Task: estimate the r²SCAN+rVV10//rev-vdW-DF2 result for CHCHCHC_ads on ruthenium (0001) (remark: the same calculation in rev-vdW-DF2 missed its lab check).
Answer: formation energy (against CH4(g) and H2(g)) 3.36 eV

Q: What does HSE06 (relaxed in HSE06) give for interstitial Cl in a-InGaZnO4 at a reduced density of 4.75 g/cm³ (at a site hosting a chloride anion at q = -1, Cl coordinated to two In (2.56 Å, 2.74 Å), E_F = E_C, ½Cl2 reference) (remark: a learned potential made the glass; not checked against measurements; one site in one model)?
A: The formation energy (charge -1) is -1.91 eV.

Task: estimate the r²SCAN+rVV10//rev-vdW-DF2 result for NH2N_ads on molybdenum (111) (remark: the same calculation in rev-vdW-DF2 missed its lab check).
Answer: formation energy (against NH3(g) and H2(g)) 0.19 eV